Within mBJ, F substituting for Si in hexagonal diamond Si (space group P63/mmc) (1 in 36) (remark: doubtful) is found to have a total spin magnetic moment of the cell of 0.000 μ_B and a largest on-site spin moment of 0.000 μ_B.
Within GGA-PBEsol, MnFe3Co (space group No. 65) is found to have a mean atomic volume of 11 Å^3/atom.
Within GGA-PBEsol, Pb3CdSeTe3 (space group No. 38) (remark: doubtful: the gap is so narrow that the bands may be crossed or inverted) is found to have a theoretical lowest direct bandgap of 0.722 eV.
Within HSE, the Rh5NiAl4(110) surface (space group No. 123) (film 6.3 angstroms in thickness) is found to have a net spin moment of 0.2 μ_B/atom.
Within DFT-LDA, Sc2Sb2SeS5 (space group Pm) is found to have a me* of 0.78 m0.
Within HSE, In substituting for Zn (next to 9 Ni and 3 Zn) in Ni3Zn4 (space group P63/m) (1 in 16) is found to have a substitution energy of 0.0 eV.
Within TM, a neutral Nb vacancy in Zr3Nb2Sn3 (space group P63/mcm) (32-atom cell) is found to have an electronic density of states near the Fermi level (within about 0.4 eV) of 0.672 states/eV per atom.
Within r²SCAN, a neutral Li vacancy in a sheet of LiSnBr3 (20-atom cell) is found to have an out-of-plane distance between the outermost atoms of 8.272 Å, a mean radial shift ⟨Δr⟩ of the defect's first neighbours (negative if inward) of 0.231 Å and a max. displacement of host atoms of 1.043 Å.
the TiCo2Al(100) surface (space group No. 44) (film 7.7 angstroms in thickness) was studied in GGA-PBEsol, where its net spin moment equals 0.2 μ_B/atom.
the TiNiP(001) surface (space group No. 62) (film 13.7 angstroms in thickness) was studied in SevenNet-l3i5 (machine-learned potential), where its surface energy equals 1.7 J/m².
A neutral vacant ruthenium site (next to 2 Nb, 2 Ta and 4 Ti) in Ti3Ta2NbRu6 (space group No. 139) (24-atom host supercell, chemical potentials taken from the elemental phases) was studied in r²SCAN, where its formation energy equals 1.7 eV.
Ge8SnSi (space group Cm) was studied in DFT-LDA (remark: doubtful: it includes the strain energy of another functional's geometry), where its mixing enthalpy with respect to C2/m Ge4Si and C2/m Ge4Sn equals 8.861 meV per atom.